Simulation summary

Calculations on gaseous ZnF(acac) (name: (acetylacetonato)fluorozinc) with ωB97X-D3(BJ) yield a d(Zn–F) of 1.779 Å, a Zn–O distance (center to ligand) of 1.925 Å, a smallest F–Zn–O bond angle of 131 °, a maximum F-Zn-O angle of 132 ° and an O–Zn–O interatomic angle of 97 °.

Calculations on an intermediate complex in the ligand exchange IrF6 + Zn(C2H5)2 → Ir(C2H5)F5 + Zn(C2H5)F in the gas phase (quartet, whose only reacting bonds are the old Ir-F and the new Zn-F) with ωB97X-D3(BJ) yield a Zn–F separation for the bond created by the reaction of 2.03 Å and a Mayer bond order of the new Zn–F bond made by the reaction of 0.33.

With ωB97X-D3(BJ), we obtain for the reactant complex of the gas-phase ligand exchange WOF4 + Zn(C2H5)2 → WO(C2H5)F3 + Zn(C2H5)F (singlet) a Zn–F separation for the bond created by the reaction of 2.44 Å and a Mayer bond order of the new Zn–F bond made by the reaction of 0.07.

With ωB97X-D3(BJ), we obtain for the reactant complex of the gas-phase ligand exchange GaF3 + Zn(C2H5)2 → Ga(C2H5)F2 + Zn(C2H5)F (singlet) a Zn–F separation for the bond created by the reaction of 2.68 Å and a Mayer bond order of the new Zn–F bond made by the reaction of 0.06.